DFT results

montroydite (mercury(II) oxide), chlorine atom occupying an oxygen lattice site, 1 in 16 | PBE+D3 (remark: doubtful: it includes the strain energy of another functional's geometry) | energy of substitution 0.8 eV
hexagonal Nb₂MoN₃ [P6̄m2, no. 187], boron atom occupying a nitrogen lattice site (next to 3 Mo and 3 Nb), 1 in 12 | PBE (remark: doubtful: it includes the strain energy of another functional's geometry) | energy of substitution 0.4 eV
tetragonal ordered TiPtSi₀.₅Ge₀.₅ [P4̄m2, no. 115], iridium atom occupying a platinum lattice site, 1 in 8 | LDA (remark: doubtful: it includes the strain energy of another functional's geometry) | energy of substitution 0.7 eV
trigonal Sc₂Ge₂S₅ [P3̄m1, no. 164], titanium atom occupying a scandium lattice site, 1 in 8 | SevenNet-0 (machine-learned potential) (remark: doubtful: it includes the strain energy of another functional's geometry) | energy of substitution 1.5 eV